Q: What does RPBE give for a (113)-oriented surface of Ga2ZnNi9 [P4/mmm, tetragonal]?
A: The adsorption energy of COOH by RPBE is -0.68 eV, the adsorption energy of HCOO by RPBE is -0.94 eV and the adsorption energy of COOH less that of HCOO by RPBE is 0.26 eV.

Q: What does RPBE give for a (100)-oriented surface of CoSbTe [P2_1/c, monoclinic] (slab: large)?
A: The adsorption energy of COOH by RPBE is 0.05 eV, the adsorption energy of HCOO by RPBE is -0.12 eV and the adsorption energy of COOH less that of HCOO by RPBE is 0.17 eV.

Task: estimate the RPBE result for a (001)-oriented surface of Bi30Ag45As2 [P-1, triclinic] (slab: large) (remark: relaxed again to a volume 10% larger than its try's).
Answer: adsorption energy of COOH by RPBE 0.24 eV, adsorption energy of HCOO by RPBE -0.32 eV and adsorption energy of COOH less that of HCOO by RPBE 0.56 eV

Q: What does RPBE give for a (100)-oriented surface of TlCd8Ag2La [I4_1/amd, tetragonal] (slab: large) (remark: relaxed again to a volume 9% larger than its try's)?
A: The adsorption energy of COOH by RPBE is -0.08 eV.

Q: What does RPBE give for a (0001)-oriented surface of GeAs [R-3m, rhombohedral] (slab: large)?
A: The adsorption energy of COOH by RPBE is 0.12 eV, the adsorption energy of HCOO by RPBE is -0.03 eV and the adsorption energy of COOH less that of HCOO by RPBE is 0.14 eV.

Task: estimate the RPBE result for a (110)-oriented surface of AlCoReSi [F-43m, cubic] (slab: large).
Answer: adsorption energy of COOH by RPBE -1.32 eV, adsorption energy of HCOO by RPBE -1.73 eV and adsorption energy of COOH less that of HCOO by RPBE 0.41 eV

Task: estimate the RPBE result for a (001)-oriented surface of Ga2Au3Ni6 [P-1, triclinic].
Answer: adsorption energy of COOH by RPBE 0.22 eV, adsorption energy of HCOO by RPBE 0.07 eV and adsorption energy of COOH less that of HCOO by RPBE 0.15 eV

Task: estimate the RPBE result for a (001)-oriented surface of BeFe4GeB2 [I4/mcm, tetragonal] (slab: large).
Answer: adsorption energy of COOH by RPBE -0.83 eV, adsorption energy of HCOO by RPBE -0.82 eV and adsorption energy of COOH less that of HCOO by RPBE -0.01 eV

Task: estimate the RPBE result for the (111) surface of NiInSn [F-43m] (slab: large).
Answer: adsorption energy of COOH by RPBE -0.26 eV, adsorption energy of HCOO by RPBE -0.80 eV and adsorption energy of COOH less that of HCOO by RPBE 0.54 eV

Q: What does RPBE give for a (11-20)-oriented surface of Ga3Ni2Co [P-3m1, trigonal]?
A: The adsorption energy of COOH by RPBE is -0.39 eV, the adsorption energy of HCOO by RPBE is -0.71 eV and the adsorption energy of COOH less that of HCOO by RPBE is 0.32 eV.

Q: What does RPBE give for a (001)-oriented surface of Ga2Co3Ge [Pmma, orthorhombic] (slab: large)?
A: The adsorption energy of COOH by RPBE is -0.22 eV, the adsorption energy of HCOO by RPBE is -0.76 eV and the adsorption energy of COOH less that of HCOO by RPBE is 0.54 eV.

Task: estimate the RPBE result for NiP3 [Im-3] (slab: large).
Answer: adsorption energy of COOH by RPBE -0.52 eV, adsorption energy of HCOO by RPBE -0.61 eV and adsorption energy of COOH less that of HCOO by RPBE 0.09 eV

Task: estimate the RPBE result for a (111)-oriented surface of Ga3Ni20B6 [Fm-3m, cubic].
Answer: adsorption energy of COOH by RPBE -0.77 eV, adsorption energy of HCOO by RPBE -1.21 eV and adsorption energy of COOH less that of HCOO by RPBE 0.44 eV

Task: estimate the RPBE result for a (001)-oriented surface of Al2Au7Re2Si2 [I4/mmm, tetragonal] (slab: large).
Answer: adsorption energy of COOH by RPBE -0.13 eV, adsorption energy of HCOO by RPBE -0.30 eV and adsorption energy of COOH less that of HCOO by RPBE 0.17 eV

Task: estimate the RPBE result for a (001)-oriented surface of CuSbP2 [I-42d, tetragonal] (slab: large).
Answer: adsorption energy of COOH by RPBE -0.54 eV, adsorption energy of HCOO by RPBE -0.39 eV and adsorption energy of COOH less that of HCOO by RPBE -0.15 eV

Q: What does RPBE give for a (001)-oriented surface of AlNb2SiAs2 [P-4m2, tetragonal] (slab: large)?
A: The adsorption energy of COOH by RPBE is -0.07 eV, the adsorption energy of HCOO by RPBE is -0.40 eV and the adsorption energy of COOH less that of HCOO by RPBE is 0.34 eV.

Q: What does RPBE give for a (110)-oriented surface of B2 GaCo (slab: large)?
A: The adsorption energy of COOH by RPBE is -0.60 eV, the adsorption energy of HCOO by RPBE is -0.92 eV and the adsorption energy of COOH less that of HCOO by RPBE is 0.33 eV.

Q: What does RPBE give for a (110)-oriented surface of AlCoMn2 [F-43m, cubic]?
A: The adsorption energy of COOH by RPBE is -1.25 eV, the adsorption energy of HCOO by RPBE is -1.51 eV and the adsorption energy of COOH less that of HCOO by RPBE is 0.27 eV.

Q: What does RPBE give for a (110)-oriented surface of InZnCd4Cu2S8 [P-42m, tetragonal] (slab: large)?
A: The adsorption energy of COOH by RPBE is -0.81 eV, the adsorption energy of HCOO by RPBE is -0.21 eV and the adsorption energy of COOH less that of HCOO by RPBE is -0.59 eV.

Q: What does RPBE give for a (100)-oriented surface of CoTeSe [P2_1/c, monoclinic] (slab: large)?
A: The adsorption energy of COOH by RPBE is -0.05 eV, the adsorption energy of HCOO by RPBE is -0.17 eV and the adsorption energy of COOH less that of HCOO by RPBE is 0.11 eV.

Task: estimate the RPBE result for a (001)-oriented surface of AuSbP2 [I-42d, tetragonal] (slab: large).
Answer: adsorption energy of COOH by RPBE -0.53 eV, adsorption energy of HCOO by RPBE -0.51 eV and adsorption energy of COOH less that of HCOO by RPBE -0.03 eV

Q: What does RPBE give for the (100) surface of Co3SbTe3Se2 [P21] (slab: large)?
A: The adsorption energy of COOH by RPBE is -0.11 eV, the adsorption energy of HCOO by RPBE is -0.25 eV and the adsorption energy of COOH less that of HCOO by RPBE is 0.14 eV.

Task: estimate the RPBE result for the (100) surface of NiP2 [C2/c].
Answer: adsorption energy of COOH by RPBE 0.10 eV, adsorption energy of HCOO by RPBE 0.07 eV and adsorption energy of COOH less that of HCOO by RPBE 0.03 eV

Task: estimate the RPBE result for a (0001)-oriented surface of GeSb [R3m, rhombohedral] (slab: large).
Answer: adsorption energy of COOH by RPBE 0.12 eV, adsorption energy of HCOO by RPBE -0.23 eV and adsorption energy of COOH less that of HCOO by RPBE 0.35 eV